compound; space group; system; functional; remark; isotropic ¹⁷⁷Hf hyperfine coupling a [MHz]; axial ¹⁷⁷Hf hyperfine coupling b (A∥ = a + 2b) [MHz]
monoclinic HfO2; P21/c; N_{O}-H_{i}, charge +1, spin 1/2, on the O site with 3 Hf at a mean 2.08 Å, about C1 symmetry, nucleus: Hf with 6 O at 2.05 to 2.24 Å and 1 N at 2.17 Å, 2.17 Å from the atom with the most spin; DD-PBE0 on HSE06 geometries; "this charge is never the stable one; the isotropic part lacks core polarization"; -16.4; 0.38